First-principles data

Sn2GeN4 (space group P21/m) by MACE-MPA-0+D3(BJ) (machine-learned potential) → maximum phonon frequency at Γ (simulation cell) 776.5 1/cm
BaPb₂Zr₂TiO₉ (space group No. 156) by MACE-MPA-0+D3(BJ) (machine-learned potential) → maximum phonon frequency at Γ (simulation cell) 777.5 1/cm
ordered K₂PbPBr₀.₅Cl₀.₅ (space group No. 71) by PBE+D3 (remark: doubtful: the k-mesh, or the interpolation on it, may be too coarse) → maximum phonon frequency at Γ (simulation cell) 268.9 1/cm
In3SbS4 (space group I-43m) by PET-MAD-S 1.6 (machine-learned potential) → maximum phonon frequency at Γ (simulation cell) 339.4 1/cm
Sr₃NBi (space group No. 221) by PET-OMAD-S (machine-learned potential) → maximum phonon frequency at Γ (simulation cell) 408.6 1/cm
zircon-type LuVO₄ (space group No. 141) by DFT-r2SCAN → maximum phonon frequency at Γ (simulation cell) 922.4 1/cm
ordered TlSe₀.₅S₀.₅ (space group No. 46) by PET-OMat-S (machine-learned potential) → maximum phonon frequency at Γ (simulation cell) 252.2 1/cm, mixing enthalpy with respect to I4/mcm TlSe and I4/mcm TlS 3.883 meV per atom
LaScTa₂O₈ (space group No. 8) by DFT-PBEsol → maximum phonon frequency at Γ (simulation cell) 892.6 1/cm
γ-CuBr (space group F-43m) by GFN1-xTB (tight binding) → maximum phonon frequency at Γ (simulation cell) 178.9 1/cm
In3GaPSb3 (space group Pmm2) by DFT-PBEsol → maximum phonon frequency at Γ (simulation cell) 301.7 1/cm
Sb4SeSTe4, sheet by PET-OMat-S (machine-learned potential) → maximum phonon frequency at Γ (simulation cell) 208.4 1/cm, mixing enthalpy ΔH_mix with respect to Sb₂SeTe₂ and Sb₂STe₂ in the same 2D structure -0.370 meV per atom
ordered HgTe₀.₂₅Se₀.₇₅ (space group No. 215) by r²SCAN+D3(BJ)-ATM → maximum phonon frequency at Γ (simulation cell) 162.0 1/cm, mixing enthalpy with respect to F4̄3m HgTe and F4̄3m HgSe 8.453 meV per atom